Within r²SCAN, the (21-34) surface plane of Gd3ScO6 (space group #148) (outermost layer GdO, subsurface GdO and O) is found to have an out-of-plane displacement of outer gadolinium atoms (positive away from the slab centre) of -0.22 Å and an out-of-plane displacement of outer oxygen atoms (positive away from the slab centre) of -0.07 Å.